Q: What does vdW-DF-cx give for titanium(IV) oxide [P42/nmc]?
A: The energy relative to the P21/c structure is 82.33 meV/atom.

Q: What does SevenNet-0 (machine-learned potential) give for anatase HfO2 [I41/amd]?
A: The energy relative to the P21/c structure is 8.18 meV/atom.

Task: estimate the PBEsol result for sodium yttrium chloride [R-3].
Answer: energy relative to the P21/c structure 3.35 meV/atom

Task: estimate the PBEsol result for NbNO [C2/m].
Answer: energy relative to the P21/c structure 80.26 meV/atom

Task: estimate the r²SCAN result for VNbO4 [Cmmm] (remark: doubtful: it includes the strain energy of another functional's geometry).
Answer: energy relative to the P21/c structure 34.30 meV/atom

Q: What does LAK give for ZrSe2 [Fm-3m] (remark: doubtful: it includes the strain energy of another functional's geometry)?
A: The energy relative to the P21/c structure is 248.7 meV/atom.

Task: estimate the SevenNet-l3i5 (machine-learned potential) result for polar orthorhombic zirconium(IV) oxide.
Answer: energy relative to the P21/c structure 23.79 meV/atom

Task: estimate the PBEsol result for zinc germanium dinitride [P3m1].
Answer: energy relative to the P21/c structure 119.8 meV/atom